First-principles data

| Compound | Symmetry | Functional | Result |
|---|---|---|---|
| K₃PbF₇ | Cm | r²SCAN | F₂ release energy 4.49 eV per molecule; mass of F₂ liberated in step 1 per unit mass of starting material 4.2 % |
| Zr3Ir | I-42m | r²SCAN | highest magnetic moment on any atom 0.14 μB; spontaneous magnetization 0.03 T; abs((N_↑ − N_↓)/(N_↑ + N_↓)) at EF 8 %; ferromagnetic stabilization energy relative to the lowest competing magnetic order 6 meV per magnetic atom |